* CoAl3 (space group P-3m1, no. 164): EAM (force field) GH 50.01 GPa, polycrystalline Young's modulus (Hill) 128.8 GPa, elastic tensor component C11 134.0 GPa, elastic tensor component C12 67.98 GPa, elastic tensor component C13 73.79 GPa, elastic tensor component C33 243.8 GPa
* Cs4SnPb3Br12 (space group I4/m, no. 87): MACE-MPA-0 (machine-learned potential) GH 7.27 GPa, polycrystalline Young's modulus (Hill) 19.10 GPa, highest Γ-point phonon frequency of the simulation cell 163.1 cm⁻¹, energy relative to the composition-weighted average of CsPbBr3 and CsSnBr3 in their P4/mbm forms 1.687 meV per atom, Hill-averaged Poisson ratio 0.313, longitudinal wave velocity of the polycrystalline aggregate 2.457 km/s
* Ga2Se2Te (space group I4_1md, no. 109): SG4 GH 16.13 GPa, polycrystalline Young's modulus (Hill) 39.00 GPa, elastic tensor component C11 51.61 GPa, elastic tensor component C12 12.16 GPa, elastic tensor component C13 9.08 GPa, elastic tensor component C33 39.32 GPa
* BeAg2SiSe4 (space group I-4, no. 82): PET-OMat-S (machine-learned potential) GH 19.93 GPa, polycrystalline Young's modulus (Hill) 53.44 GPa, elastic tensor component C11 80.69 GPa, elastic tensor component C12 48.41 GPa, elastic tensor component C13 45.83 GPa, elastic tensor component C33 66.00 GPa
* SrCaMg5Ag (space group Pm, no. 6): PET-OMat-S (machine-learned potential) GH 12.49 GPa, polycrystalline Young's modulus (Hill) 32.47 GPa, highest Γ-point phonon frequency of the simulation cell 235.3 cm⁻¹, Hill-averaged Poisson ratio 0.300, longitudinal wave velocity of the polycrystalline aggregate 4.002 km/s, speed of sound (shear waves, polycrystal) 2.139 km/s
* Hf2TiGe2 (space group C2/m, no. 12): MACE-MPA-0 (machine-learned potential) GH 63.76 GPa, polycrystalline Young's modulus (Hill) 165.4 GPa, highest Γ-point phonon frequency of the simulation cell 294.9 cm⁻¹, Hill-averaged Poisson ratio 0.297, longitudinal wave velocity of the polycrystalline aggregate 4.685 km/s, speed of sound (shear waves, polycrystal) 2.517 km/s
* Ga3AlB3N7 (space group R3m): PBEsol GH 115.0 GPa, polycrystalline Young's modulus (Hill) 296.7 GPa, elastic tensor component C11 355.8 GPa, elastic tensor component C12 188.0 GPa
* YScCSe (space group R3m, no. 160): PBEsol GH 67.43 GPa, polycrystalline Young's modulus (Hill) 168.3 GPa, elastic tensor component C11 193.6 GPa, elastic tensor component C12 74.37 GPa, elastic tensor component C13 56.23 GPa, elastic tensor component C33 241.3 GPa
* MnFe2MgN (space group P4/mmm, no. 123): PET-OMat-S (machine-learned potential) GH 64.50 GPa, polycrystalline Young's modulus (Hill) 140.0 GPa, elastic tensor component C11 162.0 GPa, elastic tensor component C12 20.24 GPa, elastic tensor component C13 3.31 GPa, elastic tensor component C33 133.3 GPa
* Sc2ZrO (space group Cmmm): MACE-MPA-0 (machine-learned potential) GH 64.73 GPa, polycrystalline Young's modulus (Hill) 162.9 GPa, Hill-averaged Poisson ratio 0.259, longitudinal wave velocity of the polycrystalline aggregate 6.516 km/s, speed of sound (shear waves, polycrystal) 3.718 km/s, Debye temperature derived from elastic moduli 474.0 K
* Sc3Bi2Te (space group C2/c, no. 15): MACE-MPA-0 (machine-learned potential) GH 35.94 GPa, polycrystalline Young's modulus (Hill) 89.68 GPa, highest Γ-point phonon frequency of the simulation cell 196.2 cm⁻¹, Hill-averaged Poisson ratio 0.247, longitudinal wave velocity of the polycrystalline aggregate 3.903 km/s, speed of sound (shear waves, polycrystal) 2.261 km/s
* La2CuZn4Al3 (space group P-4m2, no. 115): PET-OMat-S (machine-learned potential) GH 34.37 GPa, polycrystalline Young's modulus (Hill) 88.87 GPa, elastic tensor component C11 125.6 GPa, elastic tensor component C12 32.13 GPa, elastic tensor component C13 56.15 GPa, elastic tensor component C33 102.9 GPa
* ScNi3PtAu (space group R3m, no. 160): MACE-MPA-0 (machine-learned potential) GH 70.63 GPa, polycrystalline Young's modulus (Hill) 184.6 GPa, highest Γ-point phonon frequency of the simulation cell 282.0 cm⁻¹, Hill-averaged Poisson ratio 0.307, longitudinal wave velocity of the polycrystalline aggregate 4.634 km/s, speed of sound (shear waves, polycrystal) 2.445 km/s
* Sc6Cu5Zn (space group Cmmm, no. 65): PET-MAD-S 1.6 (machine-learned potential) GH 41.66 GPa, polycrystalline Young's modulus (Hill) 106.7 GPa, Hill-averaged Poisson ratio 0.281, longitudinal wave velocity of the polycrystalline aggregate 5.116 km/s, speed of sound (shear waves, polycrystal) 2.823 km/s, Debye temperature derived from elastic moduli 362.2 K
* stannite-type AZTS: PBEsol GH 18.90 GPa, polycrystalline Young's modulus (Hill) 51.76 GPa, elastic tensor component C11 77.07 GPa, elastic tensor component C12 57.80 GPa, elastic tensor component C13 59.53 GPa, elastic tensor component C33 90.20 GPa
* Cr2HfZrN4 (space group R3m): MACE-MPA-0 (machine-learned potential) GH 107.6 GPa, polycrystalline Young's modulus (Hill) 278.4 GPa, elastic tensor component C11 373.1 GPa, elastic tensor component C12 162.8 GPa, elastic tensor component C13 151.5 GPa, elastic tensor component C33 347.0 GPa
* Y2VIr3 (space group R-3m): PET-OMAD-S (machine-learned potential) GH 72.25 GPa, polycrystalline Young's modulus (Hill) 190.6 GPa, elastic tensor component C11 305.3 GPa, elastic tensor component C12 97.91 GPa, elastic tensor component C13 116.4 GPa, elastic tensor component C33 304.4 GPa
* ZnCd4SeS4 (space group P1): Stillinger-Weber (force field) GH 38.67 GPa, polycrystalline Young's modulus (Hill) 96.51 GPa, highest Γ-point phonon frequency of the simulation cell 421.6 cm⁻¹, energy relative to the composition-weighted average of ZnCd4Se5 and ZnCd4S5 in their I-4 forms 3.051 meV per atom, Hill-averaged Poisson ratio 0.248, longitudinal wave velocity of the polycrystalline aggregate 4.841 km/s
* PbFe2HfO6 (space group Amm2): PBEsol (remark: not the ground state) GH 23.23 GPa, polycrystalline Young's modulus (Hill) 61.98 GPa, maximum local spin moment 3.650 μ_B, Hill-averaged Poisson ratio 0.334
* Zr2RuGa3 (space group P6_3/mmc, no. 194): PET-OMat-S (machine-learned potential) GH 74.94 GPa, polycrystalline Young's modulus (Hill) 189.6 GPa, elastic tensor component C11 209.2 GPa, elastic tensor component C12 88.60 GPa, elastic tensor component C13 91.90 GPa, elastic tensor component C33 251.4 GPa
* PbGe3STe3 (space group Cm, no. 8): PET-OMat-S (machine-learned potential) GH 11.93 GPa, polycrystalline Young's modulus (Hill) 31.43 GPa, highest Γ-point phonon frequency of the simulation cell 204.2 cm⁻¹, Hill-averaged Poisson ratio 0.318, longitudinal wave velocity of the polycrystalline aggregate 2.712 km/s, speed of sound (shear waves, polycrystal) 1.401 km/s
* Sc4BBi2 (space group I4/mmm, no. 139): SevenNet-l3i5 (machine-learned potential) GH 32.67 GPa, polycrystalline Young's modulus (Hill) 83.21 GPa, elastic tensor component C11 138.9 GPa, elastic tensor component C12 28.01 GPa, elastic tensor component C13 19.24 GPa, elastic tensor component C33 140.2 GPa
* Ca2Pd3Pt3Al4 (space group Cmmm): PBEsol GH 67.67 GPa, polycrystalline Young's modulus (Hill) 173.5 GPa, highest Γ-point phonon frequency of the simulation cell 416.6 cm⁻¹, Hill-averaged Poisson ratio 0.282, longitudinal wave velocity of the polycrystalline aggregate 5.066 km/s, speed of sound (shear waves, polycrystal) 2.792 km/s
* In3Al2GaAs3Sb3 (space group P31m): PBEsol GH 26.42 GPa, polycrystalline Young's modulus (Hill) 68.11 GPa, highest Γ-point phonon frequency of the simulation cell 336.1 cm⁻¹, energy relative to the composition-weighted average of InGaAsSb and InAlAsSb in their P3m1 forms 0.766 meV per atom, Hill-averaged Poisson ratio 0.289, Vickers hardness (empirical model) 3.989 GPa
* YSc4AlN6 (space group P3m1, no. 156): PBEsol GH 144.4 GPa, polycrystalline Young's modulus (Hill) 351.6 GPa, elastic tensor component C11 399.6 GPa, elastic tensor component C12 119.5 GPa, elastic tensor component C13 98.50 GPa
* Li3YAs2 (space group P-3m1, no. 164): PET-MAD-S 1.6 (machine-learned potential) GH 43.75 GPa, polycrystalline Young's modulus (Hill) 104.0 GPa, elastic tensor component C11 123.8 GPa, elastic tensor component C12 27.41 GPa, elastic tensor component C13 21.83 GPa, elastic tensor component C33 113.0 GPa
* Ni4AgS8 (space group F-43m, no. 216): PET-OMat-S (machine-learned potential) GH 24.08 GPa, polycrystalline Young's modulus (Hill) 64.79 GPa, elastic tensor component C11 90.45 GPa, elastic tensor component C12 59.39 GPa, elastic tensor component C44 32.32 GPa, Hill-averaged Poisson ratio 0.345
* Ni3Pt3Al2 (space group Fmmm, no. 69): EAM (force field) (remark: doubtful: it relaxed to a cell whose proportions differ from the given one's by over 8%) GH 49.92 GPa, polycrystalline Young's modulus (Hill) 136.6 GPa, energy relative to the composition-weighted average of Ni3Al and Pt3Al in their Pm-3m forms -68.44 meV per atom, Hill-averaged Poisson ratio 0.368, longitudinal wave velocity of the polycrystalline aggregate 4.358 km/s, speed of sound (shear waves, polycrystal) 1.989 km/s
* Ba3Nb2SnO9 (space group P-3m1, no. 164): SevenNet-0 (machine-learned potential) GH 69.29 GPa, polycrystalline Young's modulus (Hill) 174.5 GPa, highest Γ-point phonon frequency of the simulation cell 581.9 cm⁻¹, energy relative to the composition-weighted average of BaSnO3 and BaNbO3 in their Pm-3m forms 11.20 meV per atom, Hill-averaged Poisson ratio 0.259, longitudinal wave velocity of the polycrystalline aggregate 5.723 km/s
* Ga4Al2PAs5 (space group R3, no. 146): PET-OMat-S (machine-learned potential) GH 40.34 GPa, polycrystalline Young's modulus (Hill) 99.75 GPa, elastic tensor component C11 121.4 GPa, elastic tensor component C12 40.91 GPa, elastic tensor component C13 25.73 GPa, elastic tensor component C33 140.3 GPa
* Ge7C (space group P-43m): PET-OMAD-S (machine-learned potential) GH 43.22 GPa, polycrystalline Young's modulus (Hill) 110.2 GPa, highest Γ-point phonon frequency of the simulation cell 507.7 cm⁻¹, mixing energy relative to C and Ge in the Fd-3m structure 264.1 meV per atom, Hill-averaged Poisson ratio 0.275, Vickers hardness (empirical model) 6.526 GPa
* Al7P3As4 (space group Cm, no. 8): GFN1-xTB (tight binding) GH 32.77 GPa, polycrystalline Young's modulus (Hill) 84.85 GPa, Hill-averaged Poisson ratio 0.295, Vickers hardness (empirical model) 4.949 GPa